Ga4In2Zn3 in Fmmm; r²SCAN; energy width ΔE of the hyperbolic window 0.00 eV; mean interband ε″ (800–2500 nm) 105
In5Pt2Y in Immm; r²SCAN; energy width ΔE of the hyperbolic window 0.00 eV; mean interband ε″ (800–2500 nm) 39
Rh2AuSi in P4/mmm; r²SCAN; energy width ΔE of the hyperbolic window 0.00 eV; mean interband ε″ (800–2500 nm) 26
In3MgSr2 in Cm; r²SCAN; energy width ΔE of the hyperbolic window 0.00 eV; mean interband ε″ (800–2500 nm) 24
Cu2Pt3Sc2 in C2/m; r²SCAN; energy width ΔE of the hyperbolic window 0.00 eV; mean interband ε″ (800–2500 nm) 33
Ga2GeNi9 in P4/mmm; r²SCAN; energy width ΔE of the hyperbolic window 0.00 eV; mean interband ε″ (800–2500 nm) 65
AuCaO6Pt2 in Cmmm; r²SCAN; energy width ΔE of the hyperbolic window 0.16 eV; mean interband ε″ (800–2500 nm) 1.7
MgAu6Al5 in Cmmm; r²SCAN; energy width ΔE of the hyperbolic window 0.00 eV; mean interband ε″ (800–2500 nm) 52
Mg4RhPt3 in P4/mmm; r²SCAN; energy width ΔE of the hyperbolic window 0.00 eV; mean interband ε″ (800–2500 nm) 49
AuC2Hf3 in P63/mmc; r²SCAN; energy width ΔE of the hyperbolic window 0.00 eV; mean interband ε″ (800–2500 nm) 28
CaO6Pt2 in P-31m; r²SCAN; energy width ΔE of the hyperbolic window 0.19 eV; mean interband ε″ (800–2500 nm) 6.7
Ag3AuY4 in P4/mmm; r²SCAN; energy width ΔE of the hyperbolic window 0.00 eV; mean interband ε″ (800–2500 nm) 29